{"compound": "4H-SiC", "system": "complex formed by a magnesium dopant on a silicon site and a phosphorus dopant on a carbon site, 4H polytype, charge +2, spin 3/2, on the quasi-cubic site of C and the quasi-cubic site of Si, about C3v symmetry", "method": "PBEsol on HSE06 geometries", "summed spin population Σρ(C) [electrons]": 2.42, "summed spin population Σρ(Mg) [electrons]": 0.11, "summed spin population Σρ(P) [electrons]": 0.20, "summed spin population Σρ(Si) [electrons]": 0.27}
{"compound": "otherwise H-terminated Si(110)", "system": "reaction Si2H6(g) → SiH3* + SiH3* (dissociative adsorption) at two top atoms that face each other across a trough (bare Si and bare Si), 1.25 nm² cell", "method": "r2SCAN+rVV10", "ZPE shift of the forward reaction barrier, from the adsorbed state [eV]": -0.02, "ZPE correction to the transition state energy, referenced to the separated reactants [eV]": -0.02, "zero-point correction to E_ads before reaction [eV]": 0.01, "zero-point vibrational energy (ZPVE) correction to the reaction energy of the product relative to the separated reactants [eV]": 0.08}
{"compound": "wurtzite GaN", "system": "complex formed by an indium dopant on a gallium site and interstitial fluorine, charge 0, spin 1/2, about C1 symmetry, nucleus: In with 4 N at 2.12 to 2.14 Å, part of the defect, 3.44 Å from the atom with the most spin", "method": "HSE06", "remark": "this charge is never the stable one; the sign means little, as η is near 1", "¹¹⁵In nuclear quadrupole coupling constant [MHz]": 85.7, "EFG asymmetry parameter η": 0.97}
{"compound": "amorphous phase of MgAl2O4", "system": "one H2 molecule, at one cell's bottleneck, in a ring of 4 Al and 4 O atoms, centred 1.66 Å from the nearest atom of the undisturbed glass, closest contact H to O 1.93 Å", "method": "PBE0-D3(BJ) on r2SCAN+rVV10 geometries", "remark": "not checked against measurements; a learned potential made the glass; bonds of the glass change; a lower path may be missing", "activation energy for permeation, from the gas phase to the top of the easiest path through the glass [eV]": 1.98, "Ea for diffusion (highest transition state on the easiest route through the glass vs. the most stable site) [eV]": 1.86}
{"compound": "bare amorphous InGaZnO4", "system": "recoil ejection of Ga from the surface, kick along the outward normal to the Ga atom, which has 4 Ga-O bonds to the surface and lies 1.28 Å below the highest atom, 1.16 nm² cell at 0 K", "method": "PBEsol on r2SCAN geometries", "remark": "not checked against measurements; a learned potential made the glass", "ΔE for removal of neutral Ga to infinity (all atoms frozen) [eV]": 12.07}
{"compound": "surface reaction RuF5* + AlH2* ⟶ RuF4* + AlH2F* on the Al/Ru-terminated RuAl(110) slab", "method": "rev-vdW-DF2", "remark": "this method puts whole depositions too far uphill", "reaction energy with each species adsorbed separately [eV]": -2.55}
{"compound": "non-crystalline In–Ga–Zn oxide with [In]:[Ga]:[Zn] = 2:3:1", "system": "O atom (bonded to 1 In and 2 Ga; 2.91 Å from the defect) at an O vacancy holding two H (charge 0; as two H on metals; the missing O was bonded to 2 In and 2 Ga; nearest metals Ga at 2.2 Å, In at 2.3 Å, In at 2.4 Å, Ga at 2.5 Å and In at 3.4 Å)", "method": "r²SCAN", "remark": "not checked against measurements; a learned potential made the glass; with the core hole its sign may differ", "initial-state O 1s core-level binding energy shift relative to the O average in the defect-free film [eV]": 0.25, "defect-induced initial-state shift in the O 1s binding energy of the same atom [eV]": 0.07}
{"compound": "initially adsorbate-free Cu(111) slab with O added at an areal density of 6.1 nm⁻²", "system": "recoil ejection of CuO from the surface, kick along the outward normal to the group CuO as a whole with ligands that it shared with its neighbours, which has 9 Cu-Cu and 2 O-Cu bonds to the surface and whose Cu lies 1.13 Å below the highest atom, 0.66 nm² cell at 0 K", "method": "r2SCAN+rVV10 on r2SCAN geometries", "remark": "the same calculation in r2SCAN missed its lab check on differences between elements' cohesive energies", "frozen-geometry removal energy E_rem of neutral CuO [eV]": 6.38}
{"compound": "solid Cu2(C6H6F9O3P)4(O2CCF3)2 (C6H6F9O3P has SMILES FC(F)(F)COP(OCC(F)(F)F)OCC(F)(F)F)", "system": "molecular crystal, space group P21/c, 2 formula units per primitive cell, an ordered model of a disordered crystal", "method": "PBE0-D4//rev-vdW-DF2", "remark": "the same calculation in rev-vdW-DF2 missed its lab check on differences between like compounds; melting and decomposition are ignored; this method overstates metal-organics' vapor pressures, on average over tenfold; a very soft mode may overstate the entropy and pressure", "log10 of the vapor pressure in Pa at 25 °C": -5.5, "log10 of the vapor pressure in Pa at 150 °C": 3.3, "log10 of the vapor pressure in Pa at 200 °C": 5.6, "log10 of the vapor pressure in Pa at 250 °C": 7.5, "equilibrium sublimation temperature at p = 1 Torr [K]": 402}
{"compound": "amorphous gallium-zinc oxide (1:1 Ga:Zn)", "system": "Zn atom (bonded to 4 O; 3.70 Å from the defect) at an O vacancy holding one H (charge -1; as H on metal; the missing O was bonded to 1 Ga and 2 Zn; nearest metals Ga at 1.7 Å, Zn at 2.0 Å, Zn at 2.3 Å, Zn at 2.8 Å and Ga at 3.6 Å)", "method": "LAK on r2SCAN geometries", "remark": "such values missed their lab check; a learned potential made the glass; it may ionize in a larger cell; metals trap two of the electrons", "⁶⁷Zn NMR quadrupolar coupling parameter C_Q [MHz]": -12.4}
{"compound": "CF2C(O)O adsorbed on Ir(111) already carrying 5.8 O adatoms per square nanometre", "system": "1.03 nm² cell", "method": "optB88-vdW//rev-vdW-DF2", "remark": "the same calculation in rev-vdW-DF2 missed its lab check on clean surfaces", "E_form using H2O, CH4, HF and H2 gases as references [eV]": 4.12, "shift in adsorption energy vs. the clean surface (positive if weaker) [eV]": 0.29}
{"compound": "VSi2", "space_group": "P6222", "system": "interstitial N, most stable site, N next to 2 Si and 3 V, N taken from NH3 with release of H2", "method": "r²SCAN", "remark": "not checked against measurements", "solution energy without ZPE correction [eV]": 2.74, "ZPE-corrected solution energy [eV]": 2.34}
{"compound": "gas-phase ligand-exchange TS for RuH2(O)F2 + SiH4 → RuH3(O)F + SiH3F", "system": "singlet path", "method": "ωB97X-D3(BJ)", "length of the forming Si–F bond [Å]": 2.09, "BO_Mayer(Si–F) of the forming bond": 0.32}
{"compound": "near-interface V_O for SiO2 on polar 4H-SiC faces, model 3", "system": "3.2 Å into the amorphous SiO2 from interface 1, the Si face, (0001), of 4H-SiC against SiO2, at a site bonded to 2 Si", "method": "TASK", "remark": "one site in one model; shallow levels aren't counted", "stable charge state across the 4H-SiC band gap [e]": 0.00}
{"compound": "α-Ga2O3 (R-3c) with Sn at 6.25% of the Ga positions and a dopant density of 2.6 × 10²¹ /cm³", "system": "periodic array of neutral dopants, at the undoped r2SCAN lattice, no spin-orbit coupling", "method": "TASK on r2SCAN geometries", "remark": "not checked against measurements", "root-mean-square matrix element for electron scattering by dopants, multiplied by the cell volume, at wavevector transfer 0.86 Å⁻¹ and 1.91 eV from the band edge [eV Å³]": 120}
{"compound": "the reaction SiH2I2* → SiHI2* + H* on Ni-terminated δ-Ni2Si(100) (axes b < a < c) precovered with 22.9 Ni per nm²", "system": "1.05 nm² cell", "method": "RPBE//rev-vdW-DF2", "remark": "the saddle is mainly another motion than the bond's breaking; it binds differently on the clean surface; further bonds break past the saddle", "transition-state destabilization relative to the clean surface, both energies referenced to the gas (positive = less stable) [eV]": 1.26}
{"compound": "BAs (space group F-43m) doped with Se to 1.1×10²¹ cm⁻³ (3.12% substitution of As)", "system": "periodic array of neutral dopants, at the undoped r2SCAN lattice, no spin-orbit coupling", "method": "HSE06 on r2SCAN geometries", "remark": "not checked against measurements", "Fermi energy EF above the conduction-band minimum (CBM) [eV]": 0.289}
{"compound": "Ta segregated to the coincidence interface between Ru(0001) and N-terminated wurtzite AlN(000-1)", "system": "one solute atom per 0.76 nm², matched at 4:3 surface cells, rotated by 30°, AlN strained by 0.5% and 0.5%", "method": "PBEsol", "remark": "not checked against measurements; an idealized interface, with no sites tried inside the AlN", "E_seg,min (from a bulk Ru substitutional site, negative if bound) [eV]": -1.55}
{"compound": "the gas-phase ligand exchange RhF6 + SiCl4 → RhClF5 + SiCl3F", "method": "transition-state theory with Eckart tunneling on PBE0-D3(BJ)//ωB97X-D3(BJ)", "remark": "not checked against measurements; in ωB97M-V at 300 °C it's limited by collisions, so only an upper bound; overstated, as the saddle lies below the reactants; a second search found a slower path, over a saddle", "log10 k_HPL at 100 °C (k in cm³/molecule/s)": -11.2, "log10 k_HPL at 200 °C (k in cm³/molecule/s)": -11.8, "log10 k_HPL at 300 °C (k in cm³/molecule/s)": -12.1, "log10 k_HPL at 400 °C (k in cm³/molecule/s)": -12.3}
{"compound": "reactant complex of the gas-phase protolysis YCp3 + HCOOH → Y(HCOO)Cp2 + CpH", "system": "singlet", "method": "ωB97X-D3(BJ)", "interatomic distance R(Y-C) for the bond cleaved during the reaction [Å]": 2.66, "MBO of the Y–C bond that breaks in the reaction": 1.30, "interatomic distance R(H-O) for the bond cleaved during the reaction [Å]": 0.98, "MBO of the H–O bond that breaks in the reaction": 0.89, "Y-O internuclear distance for the bond formed in going from reactants to products [Å]": 2.45, "Mayer bond order for the yttrium–oxygen bond established in the course of the reaction": 0.25}
{"compound": "CH3CHCHNCH3 adsorbed on Al/Cu-terminated θ-CuAl2(101)", "method": "optB88-vdW//rev-vdW-DF2", "remark": "the same calculation in rev-vdW-DF2 missed its lab check", "formation energy referenced to gas-phase CH4, NH3 and H2 [eV]": 3.00}
{"compound": "the reaction N2O* → N2* + O* on Rh(111) precovered with 1.9 (Cp) per nm²", "system": "1.57 nm² cell", "method": "RPBE//rev-vdW-DF2", "remark": "the reactant is unbound in this method, so this means little", "forward barrier Ea,fwd, referenced to the adsorbed reactant [eV]": 0.09}
{"compound": "Cd on B's site beside a vacancy of N in free-standing monolayer h-BN", "method": "r2SCAN+rVV10", "remark": "depends on the cell's size; not checked against measurements", "Eb (isolated defects minus complex) for neutral pair from neutral constituents [eV]": 6.93}
{"compound": "amorphous indium-zinc oxide (1:1 In:Zn)", "system": "In atom (bonded to 5 O at 2.06 to 2.33 Å), defect-free, quenched sample 7", "method": "LAK on r2SCAN geometries", "remark": "such values missed their lab check, which had only other elements; a learned potential made the glass; the sign means little, as η is near 1", "¹¹⁵In quadrupolar coupling constant C_Q [MHz]": -164}
{"compound": "zinc blende GaP", "space_group": "F-43m", "system": "platinum dopant on a gallium site, charge -2, spin 1/2, about Cs symmetry, nucleus: Pt with 4 P at 2.32 to 2.33 Å, part of the defect and with the most spin", "method": "r2SCAN on HSE06 geometries", "net spin within the atom's Voronoi cell [electrons]": 0.379}
{"compound": "a shorted capacitor of polar (Pca21) Hf0.5Zr0.5O2 (001) between Pd(110) electrodes", "system": "8 cation planes thick, ordered alloy, fcc Pd strained to fit the film, abrupt single-domain model, polarization counted from cubic fluorite, polarized from bottom to top, with one O moved from the film's outermost layer into the electrode at the bottom interface, one per 79 Å², neutral cell, planes counted from the interface that the polarization points away from", "method": "r2SCAN+rVV10", "remark": "not checked against measurements; an electrode reconstructed; the defect may be spread over several sites", "shift of the local bands in cation layer 1 caused by the defect, measured from the Fermi energy [eV]": -0.30, "shift of the local bands in cation layer 2 caused by the defect, measured from the Fermi energy [eV]": -0.45, "shift of the local bands in cation layer 3 caused by the defect, measured from the Fermi energy [eV]": -0.40, "shift of the local bands in cation layer 4 caused by the defect, measured from the Fermi energy [eV]": -0.29, "shift of the local bands in cation layer 5 caused by the defect, measured from the Fermi energy [eV]": -0.20, "shift of the local bands in cation layer 6 caused by the defect, measured from the Fermi energy [eV]": -0.12}
{"compound": "monoclinic HfO2", "system": "complex formed by a calcium dopant on a hafnium site and a sulfur dopant on an oxygen site, charge +2, on the O site with 3 Hf at 2.04 to 2.14 Å", "method": "r²SCAN", "O Bader charge (mean of 2 atoms, 3.2 Å from defect centre) [e]": -1.32, "Bader charge of one Hf atom 3.3 Å from the defect center [e]": 2.58, "Bader charge of one O atom 3.4 Å from the defect center [e]": -1.32, "Bader charge of one Hf atom 3.4 Å from the defect center [e]": 2.59, "Bader charge of one O atom 3.5 Å from the defect center [e]": -1.36, "Bader charge of one Hf atom 3.8 Å from the defect center [e]": 2.60}
{"compound": "polar Pca2₁ phase of HfO2 with 12.5 cat.% Al and compensating vacancies on 3.12% of O sites", "system": "(111) film at 0% biaxial strain, one quasi-random Hf28Al4O62 cell, uniform polarization reversal with oxygen crossing the cation planes, through Pbcm", "method": "LDA", "remark": "the same calculation in r2SCAN+rVV10 missed its lab check; a more distorted form of the stress-free polar phase is lower; real films switch at far lower fields", "theoretical intrinsic coercivity from the steepest slope of the polarization-reversal path, forward [MV/cm]": 18.9, "intrinsic coercive field from max. dE/dP along the path, backward switching [MV/cm]": 18.6}
{"compound": "amorphous indium-gallium oxide (1:1 In:Ga)", "system": "O atom (bonded to 1 In and 2 Ga at 1.85 to 2.09 Å), defect-free, quenched sample 7", "method": "r2SCAN with semicore states", "remark": "such values missed their lab check; a learned potential made the glass", "¹⁷O quadrupole coupling constant (C_Q) [MHz]": 5.70}
{"compound": "oxygen vacancy (V_O) close to the interface of ZnO(11-20) with amorphous Al2O3", "system": "4.2 Å into the amorphous Al2O3 from interface 2, at a site bonded to 3 Al", "method": "HISS", "remark": "one site in one model; a metastable level in HSE06; the same calculation in HSE06 missed its lab check", "thermodynamic charge transition level ε(+1/0) referenced to the ZnO valence band maximum [eV]": 3.28}
{"compound": "1L MoS2 covered by amorphous Al2O3", "system": "S atom (bonded to 3 Mo at 2.36 to 2.37 Å; 3.2 Å from the defect's centre; 1.4 Å into the monolayer MoS2 from the other interface) at an S vacancy (charge -2; spin moment 2 μB; 1.6 Å into the monolayer MoS2 from the interface) in a stack", "method": "HSE06 on HSE06+D3(BJ) geometries", "remark": "one small model of the interface", "IAO-derived net atomic charge q(S) in the ground state [e]": -0.22}
{"compound": "non-crystalline In–Ga–Zn oxide with [In]:[Ga]:[Zn] = 3:1:1", "system": "random O atom, defect-free", "method": "r2SCAN with half a core hole", "remark": "such values missed their lab check; a learned potential made the glass", "O K-edge XAS onset energy averaged over 64 sites (at a cross section of 0.25 Mb, broadened by 1 eV, aligned to the experimental ZnO peak) [eV]": 531.72, "min E_onset of the O K edge (64 sites, σ_abs = 0.25 Mb, broadening 1 eV, aligned to exp. ZnO peak) [eV]": 530.55, "onset energy E_onset of the O K absorption edge at 0.25 Mb (largest of 64 site values, 1 eV broadening, calibrated against the measured ZnO peak) [eV]": 533.06, "1σ(E_onset) for O K-edge absorption over 64 sites [eV]": 0.46, "mean O K-edge onset energy of the 15 sites coordinated by 2 In and 1 Ga (at a cross section of 0.25 Mb, 1 eV broadening, aligned to the experimental ZnO peak) [eV]": 531.83, "O K-edge XAS onset energy averaged over the 7 sites coordinated by 2 In, 1 Ga and 1 Zn (at a cross section of 0.25 Mb, broadened by 1 eV, aligned to the experimental ZnO peak) [eV]": 531.98}